When neutral antisite tantalum on the cobalt sublattice in TaRuCoZn intermetallic (F-43m) (supercell size: 32 atoms, reference: pure elements) is calculated with OFR2 (remark: doubtful: it includes the strain energy of another functional's geometry), the formation enthalpy is 1.97 eV. We ran r2SCAN on a neutral P-on-Al antisite (site 3 of 3) in Ga5Al3P2As6 (Pm) (32-atom cell, from the pure elements) (remark: doubtful) and found that its formation enthalpy is 3.17 eV.